Simulation summary

[GGA-PBEsol] Si at the Σ5 (210)[001] symmetric tilt grain boundary in fcc Al, one solute atom per 0.89 nm² (remark: the same calculation in r2SCAN missed its lab check): segregation energy at the most stable site, relative to a substitutional site in bulk Al (negative = favorable segregation) = -0.26 eV